Simulation summary

At the DFT (r2SCAN) level, an O atom (bonded to 2 In and 2 Zn; 3.15 Å from the defect) at interstitial H (charge -1; as H on metal; nearest metals Zn at 1.9 Å, In at 2.0 Å, In at 2.2 Å, Zn at 3.2 Å and Ga at 3.3 Å) in amorphous In-Ga-Zn oxide (In:Ga:Zn = 5:1:6) (remark: not checked against measurements; a learned potential made the glass; usually not the lowest form at this charge; without the cell's charged background, about 0.2 eV higher per unit of positive charge; with the core hole its sign may differ) shows a ΔE$_{B}$(O 1s, initial state) with respect to the pristine-film O average of 0.25 eV and a change in the atom's initial-state O 1s binding energy on introducing the defect of 0.05 eV. At the DFT (r2SCAN) level, an O atom (bonded to 3 In and 1 Zn; 3.42 Å from the defect) at an O vacancy holding one H (charge -1; as H on metal; the missing O was bonded to 3 In and 1 Zn; nearest metals In at 1.7 Å, In at 2.3 Å, In at 2.5 Å, In at 2.5 Å and Zn at 3.5 Å) in amorphous In-Zn-O with In:Zn = 1:1 (remark: not checked against measurements; a learned potential made the glass; it may ionize in a larger cell; metals trap two of the electrons, and in HSE06 such forms are almost never as stable as charge +1; without the cell's charged background, about 0.2 eV higher per unit of positive charge; with the core hole its sign may differ) shows a ΔE$_{B}$(O 1s, initial state) with respect to the pristine-film O average of 0.29 eV and a change in the atom's initial-state O 1s binding energy on introducing the defect of 0.07 eV.